1. ZnPbSeTe (space group #160): r2SCAN+rVV10+SOC enthalpy of formation -0.33 eV atom⁻¹
2. ZrSiO4 (space group #46): PBEsol enthalpy of formation -3.00 eV atom⁻¹; vs experimental value: ZrSiO4 (zircon, I41/amd): formation enthalpy = -2033.4 kJ/mol